We ran GGA-PBEsol on MgGeTeO₆ (P312) and found that its bulk modulus is 129 GPa.
When In₃PAs₂ (Imm2) is calculated with PET-OMAD-S (machine-learned potential), the bulk modulus is 56 GPa.
When LiBiS (P2₁/m) is calculated with vdW-DF3-opt2, the bulk modulus is 25 GPa.
We ran HSE on IrPt₃Sn₈ (Pm-3m) and found that its bulk modulus is 111 GPa.
We ran GGA-PBEsol on Ti4BN3 (Pm-3m) and found that its bulk modulus is 271 GPa.
When Ni₆CoSb (P-6m2) is calculated with GGA-PBEsol, the bulk modulus is 209 GPa.
When BaSr₂Zn₃O₆ (C2) is calculated with HISS, the bulk modulus is 103 GPa.
We ran PET-OMAD-S (machine-learned potential) on Ag₂CuIn (P4/mmm) and found that its bulk modulus is 103 GPa.